Formula, Space group, System, Method, Remark, Result
Cu, Fm-3m, "Ag-C pair (Ag on Cu's site and interstitial C), 108-site supercell, 3.06 Å apart, sharing 3 host neighbours, C beside 6 Cu", r2SCAN, not checked against measurements, binding energy (positive if they attract) 0.090 eV
one Ni atom on free-standing pristine graphene sheet under 6% biaxial tension, -, -, HSE06+rVV10 on r2SCAN+rVV10 geometries, the same calculation in r2SCAN+rVV10 missed its lab check, "binding energy (at its deepest site, against the free atom, positive if bound) 1.23 eV; energy relative to the free atom (at the transition state for passing through) 1.82 eV"
"one Ag atom on free-standing pristine monolayer 1H-MoS2, at 2% biaxial tension", -, -, RPBE on r2SCAN+rVV10 geometries, the same calculation in r2SCAN+rVV10 missed its lab check, "binding energy (at its deepest site, against the free atom, positive if bound) -0.07 eV; energy relative to the free atom (at the transition state for passing through) 5.27 eV"
one Ni atom on unsupported 1H-MoS2 monolayer at 2% biaxial tensile strain with a closest pair of S vacancies split between the two faces, -, -, HSE06+rVV10 on r2SCAN+rVV10 geometries, the same calculation in r2SCAN+rVV10 missed its lab check, "binding energy (at its deepest site, against the free atom, positive if bound) 3.48 eV; energy relative to an adatom on the pristine sheet (at its deepest site) -1.10 eV"
"one Zn atom on free-standing monolayer h-BN with a 21.8° tilt boundary of pentagons and heptagons, with B-B bonds", -, -, r2SCAN+rVV10, this method missed its lab check, "binding energy (at its deepest site, against the free atom, positive if bound) 0.22 eV; energy relative to the free atom (at the transition state for passing through) 4.63 eV; energy relative to bulk Zn (at its deepest site) 1.47 eV; energy relative to bulk Zn (at the transition state for passing through) 6.31 eV; energy relative to an adatom on the pristine sheet (at its deepest site) -0.07 eV; energy relative to an adatom on the pristine sheet (at the transition state for passing through) 4.77 eV"
single Sb atom on freestanding monolayer 1H-WSe2 with an O_Se substitutional defect in the upper face, -, -, rev-vdW-DF2 on r2SCAN+rVV10 geometries, the same calculation in r2SCAN+rVV10 missed its lab check, "binding energy (at its deepest site, against the free atom, positive if bound) 0.43 eV; energy relative to the free atom (at the transition state for passing through) 4.62 eV; energy relative to an adatom on the pristine sheet (at its deepest site) -0.13 eV; energy relative to an adatom on the pristine sheet (at the transition state for passing through) 4.91 eV"
one Sb atom on free-standing monolayer 1H-WS2 with a vacancy of one W and three of its S neighbours (cut from the upper face), -, -, RPBE on r2SCAN+rVV10 geometries, the same calculation in r2SCAN+rVV10 missed its lab check, "binding energy (at its deepest site, against the free atom, positive if bound) 1.71 eV; energy relative to the free atom (at the transition state for passing through) -0.42 eV; energy relative to an adatom on the pristine sheet (at its deepest site) -1.80 eV; energy relative to an adatom on the pristine sheet (at the transition state for passing through) -0.51 eV"
"one Mo atom on free-standing pristine monolayer 1H-MoS2, at 2% biaxial tension", -, -, HSE06+rVV10 on r2SCAN+rVV10 geometries, the same calculation in r2SCAN+rVV10 missed its lab check, "binding energy (at its deepest site, against the free atom, positive if bound) 2.47 eV; energy relative to the free atom (at the transition state for passing through) -0.67 eV"
"single W atom on a pristine 2D GaSe sheet, one monolayer thick and freestanding", -, -, rev-vdW-DF2 on r2SCAN+rVV10 geometries, the same calculation in r2SCAN+rVV10 missed its lab check, "binding energy (at its deepest site, against the free atom, positive if bound) 4.67 eV"
"one Li atom on free-standing monolayer 1H-MoS2 with one S vacancy in the upper face, at 4% biaxial tension", -, -, RPBE on r2SCAN+rVV10 geometries, the same calculation in r2SCAN+rVV10 missed its lab check, "binding energy (at its deepest site, against the free atom, positive if bound) 2.45 eV; energy relative to the free atom (at the transition state for passing through) 1.21 eV; energy relative to an adatom on the pristine sheet (at its deepest site) -0.45 eV; energy relative to an adatom on the pristine sheet (at the transition state for passing through) 3.22 eV"
"Nb single atom on pristine 1H-phase MoSe2 monolayer, free-standing", -, -, r2SCAN+rVV10, this method missed its lab check; a lower state that displaces an atom of the sheet isn't counted, "binding energy (at its deepest site, against the free atom, positive if bound) 3.22 eV; energy relative to bulk Nb (at its deepest site) 3.54 eV"
Al, Fm-3m, "pair of boron and nitrogen interstitials, 108-site supercell, B–N distance 1.52 Å, 3 shared host neighbors, B coordinated by 6 Al and N by 4 Al", r2SCAN, not checked against measurements, binding energy (positive if they attract) -0.409 eV